DFT results

Calculations on the (11-20) surface of Be7SnTe8 [P3m1] with PBEsol yield a surface energy of 0.44 J/m2.

With r²SCAN, we obtain for a (010)-oriented Tb4Ti3O12 surface [#2] a surface energy of 1.05 J/m2.

With r²SCAN, we obtain for a (10-10)-oriented Cu4AlSi surface [#156] (remark: perhaps lowered by a distortion) a surface energy of 0.97 J/m2.

Calculations on a (113)-oriented La2Ac4O6Te3 surface [#69] with r2SCAN+rVV10 yield a surface energy of 0.91 J/m2.